compound & space group & case & method & result \\
\hline
monoclinic Cs₂CaMn₂Te₄ & C2/m & at the lattice parameters of Cs₂CaCd₂Te₄ & DFT-r2SCAN & maximum atom-resolved spin moment 4.406 μ_B \\
tetragonal Bi₂O₂Se & I4/mmm & ε = -2.4% along [100], all other strain components zero & DFT-PBEsol & computed E_g^dir 1.474 eV \\
rhombohedral Cd₅Hg₂Se₇ & R3m & - & PET-MAD-S 1.6 (machine-learned potential) & Voigt–Reuss–Hill shear modulus 14.48 GPa; Young's modulus E in the Hill approximation 39.43 GPa; elastic stiffness coefficient c11 71.45 GPa; elastic stiffness coefficient c12 37.88 GPa; elastic stiffness coefficient c13 33.57 GPa; elastic stiffness coefficient c33 75.81 GPa \\
orthorhombic HgGeSe & Pmn2₁ & (001) plane strained biaxially by +1.2% & DFT-PBEsol & perpendicular strain ε_⊥ along the (001) normal -0.117 % \\